Computed values

compound & case & theory & remark & result \\
\hline
2H-molybdenum(IV) selenide & hydrogen substituting for selenium (HSe) & DD-RSH-CAM & this charge state isn't settled & dNN(H–Mo) at q = -2 1.96 angstrom; off-center displacement of H (charge state -2) 0.84 angstrom \\
2H-molybdenum(IV) sulfide & hydrogen substituting for sulfur (HS) & HSE & this charge state isn't settled & dNN(H–Mo) at q = +1 2.06 angstrom; off-center displacement of H (charge state +1) 0.50 angstrom; dNN(H–Mo) at q = 0 2.04 angstrom; off-center displacement of H (charge state 0) 0.56 angstrom; dNN(H–Mo) at q = -1 1.99 angstrom; off-center displacement of H (charge state -1) 0.63 angstrom \\